BaAgAu4 [F-43m] by r2SCAN => Au–Au nearest-neighbor distance 2.82 Å, Ag–Au nearest-neighbor distance 3.33 Å, Ba–Au nearest-neighbor distance 3.33 Å
RbKCl2 [R-3m] by r2SCAN+rVV10 => K–Cl nearest-neighbor distance 3.14 Å, Rb–Cl nearest-neighbor distance 3.25 Å
FeCoAlSi [F-43m] by r2SCAN => Co–Al nearest-neighbor distance 2.40 Å, Fe–Al nearest-neighbor distance 2.40 Å, Fe–Si nearest-neighbor distance 2.40 Å
MnNbVO6 [Pca21] by r2SCAN+U => V–O nearest-neighbor distance 1.68 Å, Nb–O nearest-neighbor distance 1.81 Å, Mn–O nearest-neighbor distance 2.10 Å
Ag7IrF12 [P-1] by r2SCAN => Ir–F nearest-neighbor distance 1.92 Å, Ag–F nearest-neighbor distance 2.24 Å
Rb4SiS4 [P42/nmc] by r2SCAN+rVV10 => Si–S nearest-neighbor distance 2.14 Å, Rb–S nearest-neighbor distance 3.31 Å
Ti2NbPd [P4/mmm] by r2SCAN => Ti–Pd nearest-neighbor distance 2.77 Å, Ti–Nb nearest-neighbor distance 2.78 Å
CaPtIn [P-62m] by r2SCAN => Pt–In nearest-neighbor distance 2.81 Å, Ca–Pt nearest-neighbor distance 3.05 Å
ZrNi2In5 [I4/mmm] by r2SCAN => Ni–In nearest-neighbor distance 2.62 Å, Zr–In nearest-neighbor distance 3.07 Å
Th3Bi2N2 [C2/m] by r2SCAN+rVV10 => Th–N nearest-neighbor distance 2.33 Å, Th–Bi nearest-neighbor distance 3.20 Å
AgZn4Al5 [C2/m] by r2SCAN => Zn–Al nearest-neighbor distance 2.75 Å, Ag–Al nearest-neighbor distance 2.78 Å
LaHgO2Br [P21/m] by r2SCAN => Hg–O nearest-neighbor distance 2.00 Å, La–O nearest-neighbor distance 2.42 Å, Hg–Br nearest-neighbor distance 3.11 Å